Pb4Zn2Se3Te3 in Cm by DFT-r2SCAN => computed minimum direct band gap 0.689 eV